DFT results

Within DFT (r2SCAN), anti-Ruddlesden–Popper Ca$_{4}$Bi$_{2}$O (+1.5% shear, axes [100] and [001]) is found to have a static dielectric constant ε$_{0}$ of 33.2.
Within PET-OMat-S (machine-learned potential), Ru$_{2}$Ni (P$\bar{3}$m1) is found to have a mean atomic volume of 13.0 Å3/atom.
Within DFT (PBEsol), InAlTe$_{3}$ (R32) is found to have an elastic tensor component C$_{33}$ of 81.72 GPa, an elastic tensor component C$_{44}$ of 11.59 GPa, a ν (Hill average) of 0.368, a longitudinal sound velocity v$_{l}$ (polycrystalline) of 3.504 km/s, a transverse sound velocity v$_{t}$ of the polycrystalline aggregate of 1.600 km/s and a θ$_{D}$ from the mean sound velocity of 174.4 K.
Within hybrid DFT (HSE06), LaScNi$_{2}$Sn$_{2}$ (P$\bar{3}$m1) (at a pressure of 2 GPa) is found to have a mean atomic volume of 20.4 Å3/atom.
Cd$_{2}$LaZn$_{3}$ (P6/mmm) (at the lattice parameters of Mg$_{2}$LaZn$_{3}$) was studied in hybrid DFT (HSE06), where its DOS near E$_{F}$ (about ±0.2 eV) equals 0.340 states/eV per atom.
Within MS1, In$_{2}$Al$_{2}$As$_{3}$P (R3m) is found to have a calculated E$_{g}$ (direct) of 1.084 eV.
Mg$_{2}$NbPd$_{3}$ (P4/mmm) was studied in DFT (r2SCAN) (remark: without LO-TO splitting), where its highest optical phonon frequency at Γ equals 291 cm^-1.
PtAu$_{3}$ (Pmmm) was studied in r2SCAN-L, where its DOS near E$_{F}$ (about ±0.2 eV) equals 0.361 states/eV per atom and its mean Fermi speed equals 7.766 10⁵ m/s.